Simulation summary

compound & space group & case & method & result \\
\hline
GaAlO$_{3}$ & R3m, No. 160 & temperature: 300, carriers: electrons, doping: 19 & DFT (r2SCAN) & AMSET electron mobility along the second-best axis at room temperature 208 cm2/V·s; fraction of electron scattering due to polar phonons in the pure crystal at room temperature 95 %; Fröhlich scattering rate for electrons in the pristine material at room temperature 26.4 per ps; μ$_{e}$ (n = 10¹⁹ cm⁻³, 300 K, AMSET) 139 cm2/V·s; electrical conductivity σ calculated with AMSET for 10¹⁹ cm⁻³ electron doping at room temperature 222 S/cm; maximum n-type thermoelectric figure of merit at room temperature for an assumed κ$_{L}$ 0.10 \\
AuAlTe$_{2}$ & Ibam, No. 72 & temperature: 300, carriers: electrons, doping: 19 & DFT (r2SCAN) & AMSET electron mobility along the second-best axis at room temperature 788 cm2/V·s; fraction of electron scattering due to polar phonons in the pure crystal at room temperature 99 %; μ$_{e}$ (n = 10¹⁹ cm⁻³, 300 K, AMSET) 270 cm2/V·s; electrical conductivity σ calculated with AMSET for 10¹⁹ cm⁻³ electron doping at room temperature 432 S/cm; maximum n-type thermoelectric figure of merit at room temperature for an assumed κ$_{L}$ 0.29; deformation potential Ξ of the conduction band 0.7 eV \\